{"compound": "Mo(110), with half a layer of O in threefold hollows (2×1)", "system": "surface Mo atom (bonded to 10 Mo, and to Cl and Hf of the adsorbate; 1.1 Å below the adsorbate-free surface's top heavy atom) beside the adsorbed product of the step HfCl4 → HfCl3* + Cl*, coverage 0.89 per nm²", "method": "r2SCAN ΔSCF on r2SCAN+rVV10 geometries", "remark": "its lab check passed, but had no case like this; the product may have lower forms", "binding energy Eb of the molybdenum 3d5/2 level with respect to the Fermi energy after calibration to one experimental line [eV]": 227.74, "EB(Mo 3d5/2) − EB(substrate Mo 3d5/2) [eV]": -0.15, "initial-state term of ΔEB(Mo 3d5/2) relative to the substrate line [eV]": -0.03, "ΔBE_final(Mo 3d5/2) vs. substrate peak [eV]": -0.12}